Computed values

At the HSE level, Au2In4Pd in No. 166 shows a minimum optical phonon frequency ω_min at the Γ point (imaginary modes negative) of 51.27 cm^-1.
At the HSE level, B33 AlZr shows a minimum optical phonon frequency ω_min at the Γ point (imaginary modes negative) of 126.1 cm^-1.
At the rVV10 level, GaSeCl in P21/m shows a minimum optical phonon frequency ω_min at the Γ point (imaginary modes negative) of 59.24 cm^-1.
According to r²SCAN, F4InLu in No. 15 has a minimum optical phonon frequency ω_min at the Γ point (imaginary modes negative) of 35.82 cm^-1, an average high-frequency dielectric constant of 2.922 and a polarization-averaged long-wavelength refractive index of 1.709.
At the r²SCAN level, C5Mo2Si2Ti in No. 160 (biaxially strained by -1% in the (0001) plane) shows a minimum optical phonon frequency ω_min at the Γ point (imaginary modes negative) of 52.74 cm^-1.
At the HSE level, IrSiV in No. 216 shows a minimum optical phonon frequency ω_min at the Γ point (imaginary modes negative) of 260.1 cm^-1.
At the LDA level, VWRhAu in Pmmm shows a minimum optical phonon frequency ω_min at the Γ point (imaginary modes negative) of 88.51 cm^-1.
According to PET-OMat-S (machine-learned potential), Ca3ZnAl3Ge2 in P-62m has a minimum optical phonon frequency ω_min at the Γ point (imaginary modes negative) of 113.1 cm^-1.
At the r²SCAN level, Ag2Au2O4PbSn in No. 5 shows a minimum optical phonon frequency ω_min at the Γ point (imaginary modes negative) of 25.56 cm^-1.
At the GGA-PBEsol level, Pd2Pt in No. 63 shows a minimum optical phonon frequency ω_min at the Γ point (imaginary modes negative) of 111.9 cm^-1.
At the LDA level, sodium tellurate(VI) in No. 121 shows a minimum optical phonon frequency ω_min at the Γ point (imaginary modes negative) of 118.6 cm^-1, an average high-frequency dielectric constant of 2.460, a polarization-averaged long-wavelength refractive index of 1.569 and a double refraction (ne − no) of 0.013.
At the GGA-PBEsol level, CsF7LuSc in No. 38 shows a minimum optical phonon frequency ω_min at the Γ point (imaginary modes negative) of 55.37 cm^-1, an average high-frequency dielectric constant of 2.487 and a polarization-averaged long-wavelength refractive index of 1.577.